rVV10 predicts that the point defect Zr_Sc (10-fold site) in RuSc2Zn4 (space group P4/nmm, #129) (1/8 substitution) has an electronic density of states near the Fermi level (within about 0.4 eV) of 0.340 states/eV per atom. GAM predicts that B2 NiAl (space group Pm-3m) has an electronic density of states near the Fermi level (within about 0.4 eV) of 0.472 states/eV per atom. DFT (PBEsol) gives the point defect N_O in C2OZr3 (space group C2/m, #12) (1/6 substitution) an electronic density of states near the Fermi level (within about 0.4 eV) of 0.258 states/eV per atom. MS-PBEl predicts that Ge3PdPt7Si5 (space group Pm, #6) has an electronic density of states near the Fermi level (within about 0.4 eV) of 0.263 states/eV per atom. DFT (r2SCAN) predicts that Pd7GaAs2 (space group I4/mmm) has an electronic density of states near the Fermi level (within about 0.4 eV) of 0.363 states/eV per atom. DFT (r2SCAN) predicts that the neutral point defect La_Zn (site 2 of 3) in Au3La2RhZn4 (space group P-4m2, #115) (30-atom supercell) has an electronic density of states near the Fermi level (within about 0.4 eV) of 0.602 states/eV per atom. DFT (r2SCAN) predicts that the point defect Mn_Cu in Cu3Ti (space group P6_3/mmc, #194) (1/18 substitution) has an electronic density of states near the Fermi level (within about 0.4 eV) of 0.758 states/eV per atom. DFT (r2SCAN) gives Cl8K3Pb2 (space group P-1, #2) an electronic density of states near the Fermi level (within about 0.4 eV) of 0.281 states/eV per atom. hybrid DFT (HSE06) predicts that Ge3La2Pt (space group Pmm2, #25) has an electronic density of states near the Fermi level (within about 0.4 eV) of 0.352 states/eV per atom. DFT (r2SCAN) predicts that Fe6GaGe (space group P4/mmm) has an electronic density of states near the Fermi level (within about 0.4 eV) of 0.758 states/eV per atom, a spin polarisation near the Fermi level of -49.78 % and a maximum site-projected spin moment of 2.553 Bohr magnetons. rMS-RPBEl gives CaScZn4 (space group F-43m, #216) an electronic density of states near the Fermi level (within about 0.4 eV) of 0.542 states/eV per atom. DFT (r2SCAN) gives the point defect Bi_Pb (site 2 of 2) in Pb6Se5 (space group C2/m, #12) (1/18 substitution) (remark: doubtful: the cells may differ in a second way, such as a distortion that only some of them made, so their differences needn't come from the stated change) an electronic density of states near the Fermi level (within about 0.4 eV) of 0.216 states/eV per atom. hybrid DFT (HSE06) gives HfN7TiZr5 (space group Cm, #8) an electronic density of states near the Fermi level (within about 0.4 eV) of 0.291 states/eV per atom. TASK predicts that the neutral point defect O_i in As6CoPd (space group C2/m, #12) (32-atom supercell) (remark: doubtful) has an electronic density of states near the Fermi level (within about 0.4 eV) of 0.335 states/eV per atom. DFT (r2SCAN) predicts that Co6CuNi7 (space group P3m1, #156) has an electronic density of states near the Fermi level (within about 0.4 eV) of 0.912 states/eV per atom, a spin polarisation near the Fermi level of -71.01 % and a maximum site-projected spin moment of 2.047 Bohr magnetons. DFT (PBEsol) gives the neutral point defect H_i in γ-nickel (27-atom supercell) an electronic density of states near the Fermi level (within about 0.4 eV) of 1.477 states/eV per atom, a spin polarisation near the Fermi level of -62.85 %, a total spin moment per cell of 15.63 Bohr magnetons and a maximum site-projected spin moment of 0.616 Bohr magnetons.